V2TiSiC4 (P3m1), +1.5% uniaxial strain along [0001]
functional: GGA-PBEsol
cell volume per atom: 11.4 A^3/atom

BaCaGa (I4mm)
functional: HSE
computed electronic band gap: 0.00 eV

K₂CdSnBr₆ (R3, #146)
functional: vdW-DF3-opt1
ΔHf: -1.44 eV atom⁻¹

WRu₃AlGa (I4/mmm, #139)
functional: HSE12s
density of states within about 0.4 eV of the Fermi energy: 0.346 states/eV per atom
maximum phonon frequency at Γ (simulation cell): 344.0 cm-1

BaSe (barium monoselenide) (R3m, #160)
functional: PET-MAD-S 1.6 (machine-learned potential)
isotropic average of the lattice thermal conductivity tensor at room temperature: 3.057 W/(m K)
lattice thermal conductivity perpendicular to the c axis at room temperature: 3.034 W/(m K)
lattice contribution to the c-axis thermal conductivity at room temperature: 3.102 W/(m K)
mean phonon thermal conductivity κph at room temperature, excluding phonon-isotope scattering: 3.093 W/(m K)

TaTiN (P3̄m1, #164)
functional: LAK
density of states within about 0.2 eV of the Fermi energy: 0.336 states/eV per atom

Ge5Si3 (Pm), +1.2% biaxial strain in the (001) plane
functional: GGA-PBEsol
remark: without LO-TO splitting
highest optical phonon frequency at Γ: 394 cm-1

Ni₂B (dinickel boride) (I4/mcm, #140), at a pressure of 3 GPa
functional: PET-MAD-S 1.6 (machine-learned potential)
remark: without LO-TO splitting
highest optical phonon frequency at Γ: 495 cm-1

ZnY₂ (P4/mmm, #123)
functional: PET-MAD-S 1.6 (machine-learned potential)
bulk elastic modulus: 50 GPa

Mn₃Ni (Pm3̄m, #221)
functional: LDA
remark: doubtful
cell volume per atom: 10.0 A^3/atom

Co₂Ni₃Ag (P4/mmm, #123), -0.75% (001) biaxial strain
functional: EAM (force field)
cell volume per atom: 12.2 A^3/atom

AgGaGeSeS₃ (P1, #1), constrained to the NaGaGeSeS₃ lattice
functional: GGA-PBEsol
εs: 11.8